According to GFN1-xTB (tight binding), hexagonal niobium diselenide in P6_3/mmc (remark: doubtful: it relaxed to a cell whose proportions differ from the given one's by over 8%) has a mean density of states in a window of roughly ±0.4 eV centred on EF of 1.008 states/eV per atom.